According to HSE06, Si on Hf's site next to interstitial H in HfO2 in Pca21 (charge 0, spin 1/2, about C1 symmetry, nucleus: Hf with 7 O at 2.09 to 2.28 Å, 3.29 Å from the atom with the most spin) (remark: this charge is never the stable one; the electron may be partly the host's own; the isotropic part lacks core polarization) has a smallest-magnitude principal value of the ¹⁷⁷Hf hyperfine tensor of 6.40 MHz, a hafnium-177 hyperfine interaction tensor eigenvalue with the middle absolute value of 6.51 MHz and a ¹⁷⁷Hf principal hyperfine coupling constant (largest in magnitude) of 8.33 MHz.
At the HSE06 level, La on Hf's site next to N on O's site in HfZrO4 in Pc (polar orthorhombic phase, Hf and Zr in alternate (001) planes, charge +1, spin 1/2, on the O site with 2 Hf and 2 Zr at a mean 2.19 Å, about C1 symmetry, nucleus: Hf with 6 O at 1.97 to 2.27 Å and 1 N at 2.15 Å, 2.15 Å from the atom with the most spin) (remark: this charge is never the stable one; the isotropic part lacks core polarization) shows a smallest-magnitude principal value of the ¹⁷⁷Hf hyperfine tensor of -9.99 MHz, a hafnium-177 hyperfine interaction tensor eigenvalue with the middle absolute value of -10.3 MHz and a ¹⁷⁷Hf principal hyperfine coupling constant (largest in magnitude) of -11.0 MHz.